DFT results

Within rev-vdW-DF2, Al(hfac)I2 adsorbed on Al-terminated θ-CuAl2(001) (hfac: hexafluoroacetylacetonate) (remark: an adsorbate has partly split; some starts fell apart, so it may be short-lived) is found to have a change in zero-point vibrational energy (ZPVE) upon adsorption of -0.05 eV, a q$_{ads}$ (Bader) of -2.31 e, a change in work function due to adsorption of one adsorbate per 1.83 nm² of 0.79 eV and a wavenumber of the stiffest harmonic adsorbate mode of 3080 1/cm.
the N$_2$/HfSi(210) adsorption system (Si-terminated surface, crystal axes chosen so that b < c < a) was studied in rev-vdW-DF2, where its change in zero-point vibrational energy (ZPVE) upon adsorption equals 0.04 eV, its q$_{ads}$ (Bader) equals -0.23 e, its change in work function due to adsorption of one adsorbate per 1.07 nm² equals 0.07 eV and its wavenumber of the stiffest harmonic adsorbate mode equals 2158 1/cm.
PF3 adsorbed on Al/Ni-terminated NiAl(110) was studied in rev-vdW-DF2, where its change in zero-point vibrational energy (ZPVE) upon adsorption equals 0.05 eV, its q$_{ads}$ (Bader) equals -0.13 e, its change in work function due to adsorption of one adsorbate per 0.94 nm² equals 0.15 eV and its wavenumber of the stiffest harmonic adsorbate mode equals 808 1/cm.
Within rev-vdW-DF2, Pt(CH3)2(cod) adsorbed on Si-terminated PtSi(011) (axes b < a < c) (cod: 1,5-cyclooctadiene) is found to have a change in zero-point vibrational energy (ZPVE) upon adsorption of 0 eV, a q$_{ads}$ (Bader) of -1.10 e, a change in work function due to adsorption of one adsorbate per 1.58 nm² of -0.59 eV and a wavenumber of the stiffest harmonic adsorbate mode of 3054 1/cm.
N$_2$/CoSi$_2$(110) with mixed Co/Si termination was studied in rev-vdW-DF2, where its change in zero-point vibrational energy (ZPVE) upon adsorption equals 0.06 eV, its q$_{ads}$ (Bader) equals -0.22 e, its change in work function due to adsorption of one adsorbate per 1.21 nm² equals 0.08 eV and its wavenumber of the stiffest harmonic adsorbate mode equals 2165 1/cm.
CH$_3$ on the Si-terminated (10-12) surface of NbSi$_2$ was studied in rev-vdW-DF2, where its change in zero-point vibrational energy (ZPVE) upon adsorption equals 0.15 eV, its q$_{ads}$ (Bader) equals -0.66 e, its change in work function due to adsorption of one adsorbate per 1.53 nm² equals -0.30 eV and its wavenumber of the stiffest harmonic adsorbate mode equals 3034 1/cm.
SiCl$_3$CH$_2$CHCH$_2$/NiSi(111) with mixed Ni/Si termination was studied in rev-vdW-DF2, where its change in zero-point vibrational energy (ZPVE) upon adsorption equals 0.04 eV, its q$_{ads}$ (Bader) equals -1.21 e, its change in work function due to adsorption of one adsorbate per 1.16 nm² equals -0.14 eV and its wavenumber of the stiffest harmonic adsorbate mode equals 2963 1/cm.
adsorbed AlBr$_3$ on Mo(111) was studied in rev-vdW-DF2 (remark: some starts fell apart, so it may be short-lived), where its change in zero-point vibrational energy (ZPVE) upon adsorption equals 0 eV, its q$_{ads}$ (Bader) equals -0.59 e, its change in work function due to adsorption of one adsorbate per 1.2 nm² equals 0.33 eV and its wavenumber of the stiffest harmonic adsorbate mode equals 280 1/cm.
MoCl4 adsorbed on Si-terminated tetragonal MoSi2(112) was studied in rev-vdW-DF2, where its change in zero-point vibrational energy (ZPVE) upon adsorption equals 0.02 eV, its q$_{ads}$ (Bader) equals -1.36 e, its change in work function due to adsorption of one adsorbate per 1.24 nm² equals 0.41 eV and its wavenumber of the stiffest harmonic adsorbate mode equals 325 1/cm.
HMe-amd adsorbed on Co(0001) (HMe-amd: N,N'-dimethylacetamidine) was studied in rev-vdW-DF2, where its change in zero-point vibrational energy (ZPVE) upon adsorption equals 0.04 eV, its q$_{ads}$ (Bader) equals -0.36 e, its change in work function due to adsorption of one adsorbate per 0.85 nm² equals -1.63 eV and its wavenumber of the stiffest harmonic adsorbate mode equals 3309 1/cm.
Within rev-vdW-DF2, SiHI$_3$ on the Si-terminated (10-12) surface of TaSi$_2$ is found to have a change in zero-point vibrational energy (ZPVE) upon adsorption of -0.02 eV, a q$_{ads}$ (Bader) of -0.06 e, a change in work function due to adsorption of one adsorbate per 1.53 nm² of -0.21 eV and a wavenumber of the stiffest harmonic adsorbate mode of 1818 1/cm.
Within rev-vdW-DF2, AlH2(CH3) adsorbed on Al-terminated RuAl(100) is found to have a change in zero-point vibrational energy (ZPVE) upon adsorption of 0.1 eV, a q$_{ads}$ (Bader) of -0.40 e, a change in work function due to adsorption of one adsorbate per 1.07 nm² of 0.29 eV and a wavenumber of the stiffest harmonic adsorbate mode of 3004 1/cm.
TiI₃ on the Al-terminated (110) surface of Al₃Ti was studied in rev-vdW-DF2, where its change in zero-point vibrational energy (ZPVE) upon adsorption equals 0.01 eV, its q$_{ads}$ (Bader) equals -0.75 e, its change in work function due to adsorption of one adsorbate per 1.4 nm² equals 0.19 eV and its wavenumber of the stiffest harmonic adsorbate mode equals 221 1/cm.
Within rev-vdW-DF2, adsorbed CO$_2$ on Rh(211) is found to have a change in zero-point vibrational energy (ZPVE) upon adsorption of -0.02 eV, a q$_{ads}$ (Bader) of -0.83 e, a change in work function due to adsorption of one adsorbate per 1.07 nm² of 0.23 eV and a wavenumber of the stiffest harmonic adsorbate mode of 1301 1/cm.
Within rev-vdW-DF2, single-atom Br adsorbate on the mixed Hf+N termination of HfN(100) (remark: the program warned about an electronic state) is found to have a change in zero-point vibrational energy (ZPVE) upon adsorption of 0.02 eV, a q$_{ads}$ (Bader) of -0.70 e, a change in work function due to adsorption of one adsorbate per 1.03 nm² of 0.80 eV and a wavenumber of the stiffest harmonic adsorbate mode of 161 1/cm.
Within rev-vdW-DF2, CO adsorbed on Si-terminated C54-TiSi2(111) is found to have a change in zero-point vibrational energy (ZPVE) upon adsorption of 0.07 eV, a q$_{ads}$ (Bader) of -0.44 e, a change in work function due to adsorption of one adsorbate per 1.36 nm² of 0.15 eV and a wavenumber of the stiffest harmonic adsorbate mode of 1894 1/cm.
Within rev-vdW-DF2, WOCl4 adsorbed on Si-terminated tetragonal WSi2(112) (remark: some starts fell apart, so it may be short-lived) is found to have a change in zero-point vibrational energy (ZPVE) upon adsorption of 0.01 eV, a q$_{ads}$ (Bader) of -1.52 e, a change in work function due to adsorption of one adsorbate per 1.24 nm² of 0.92 eV and a wavenumber of the stiffest harmonic adsorbate mode of 687 1/cm.
Within rev-vdW-DF2, CH3NC(CH3)NCH2 adsorbed on Ru(10-11) is found to have a change in zero-point vibrational energy (ZPVE) upon adsorption of 0 eV, a q$_{ads}$ (Bader) of -0.61 e, a change in work function due to adsorption of one adsorbate per 0.93 nm² of -1.49 eV and a wavenumber of the stiffest harmonic adsorbate mode of 3064 1/cm.
Within rev-vdW-DF2, Al(C$_2$H$_5$)Cl$_2$ on the Al-terminated (110) surface of Al$_3$Ta is found to have a change in zero-point vibrational energy (ZPVE) upon adsorption of 0 eV, a q$_{ads}$ (Bader) of -0.92 e, a change in work function due to adsorption of one adsorbate per 1.4 nm² of 0.28 eV and a wavenumber of the stiffest harmonic adsorbate mode of 2965 1/cm.
CH3CH2CH2CH3 adsorbed on Ir(211) was studied in rev-vdW-DF2, where its change in zero-point vibrational energy (ZPVE) upon adsorption equals -0.08 eV, its q$_{ads}$ (Bader) equals 0.08 e, its change in work function due to adsorption of one adsorbate per 1.09 nm² equals -0.65 eV and its wavenumber of the stiffest harmonic adsorbate mode equals 3027 1/cm.
CH$_2$NH/γ-TiAl(110) (Al-terminated) was studied in rev-vdW-DF2, where its change in zero-point vibrational energy (ZPVE) upon adsorption equals 0.04 eV, its q$_{ads}$ (Bader) equals -1.53 e, its change in work function due to adsorption of one adsorbate per 1.37 nm² equals -0.37 eV and its wavenumber of the stiffest harmonic adsorbate mode equals 3377 1/cm.
Within rev-vdW-DF2, adsorbed WO$_2$Cl$_2$ on W(110) (remark: a pose with a barely broken bond is lower; some starts fell apart, so it may be short-lived) is found to have a change in zero-point vibrational energy (ZPVE) upon adsorption of 0 eV, a q$_{ads}$ (Bader) of -1.71 e, a change in work function due to adsorption of one adsorbate per 1.14 nm² of -0.05 eV and a wavenumber of the stiffest harmonic adsorbate mode of 676 1/cm.
Within rev-vdW-DF2, CH$_3$C(CH$_3$)NH/TiN(100) with mixed N/Ti termination is found to have a change in zero-point vibrational energy (ZPVE) upon adsorption of 0.04 eV, a q$_{ads}$ (Bader) of -0.07 e, a change in work function due to adsorption of one adsorbate per 1.07 nm² of -0.83 eV and a wavenumber of the stiffest harmonic adsorbate mode of 3322 1/cm.
the H$_2$/TiSi(210) adsorption system (Si-terminated surface, crystal axes chosen so that b < c < a) was studied in rev-vdW-DF2, where its change in zero-point vibrational energy (ZPVE) upon adsorption equals 0.13 eV, its q$_{ads}$ (Bader) equals -0.08 e, its change in work function due to adsorption of one adsorbate per 0.97 nm² equals -0.14 eV and its wavenumber of the stiffest harmonic adsorbate mode equals 3514 1/cm.